{"compound": "InSb2Se4", "space_group": "#8", "system": "Cm ordering", "method": "rev-vdW-DF2", "density [g/cm^3]": 6.017, "average nearest-neighbor distance ⟨dNN⟩ [Å]": 2.829, "cell parameter a [Å]": 25.57, "unit-cell parameter b [Å]": 4.112, "c-axis lattice parameter [Å]": 7.109, "β (conventional cell) [degrees]": 95.24}
{"compound": "BiTiF6", "space_group": "#148", "method": "r2SCAN", "density [g/cm^3]": 4.976, "average nearest-neighbor distance ⟨dNN⟩ [Å]": 2.013, "cell parameter a [Å]": 5.343, "c-axis lattice parameter [Å]": 15.02, "average distance from the Ti site to its 6 nearest neighbors [Å]": 1.975}